Simulation summary

the reactant complex of the gas-phase protolysis WO(OH)3F + H2O → WO(OH)4 + HF, singlet | ωB97X-D3(BJ) | W-F bond length (bond that breaks during the reaction) 1.92 angstrom | tungsten-fluorine bond order from Mayer analysis for the bond that the reaction breaks 0.89 | H-O bond length (bond that breaks during the reaction) 0.97 angstrom | hydrogen-oxygen bond order from Mayer analysis for the bond that the reaction breaks 0.96 | r(W–O) for the bond made in the reaction 2.44 angstrom | W–O Mayer BO (bond made in the reaction) 0.27
WH3F3 + H2 → WH4F2 + HF TS (protolysis, gas phase), on the S = 0 spin surface | ωB97X-D3(BJ) | d(W–F) of the breaking bond 2.25 angstrom | Mayer bond index of the breaking W···F bond 0.31 | interatomic distance of the H–H bond undergoing cleavage 1.16 angstrom | breaking-bond H-H bond order (Mayer) 0.32 | d(W–H) of the forming bond 1.92 angstrom | Mayer bond order of the forming W-H bond 0.53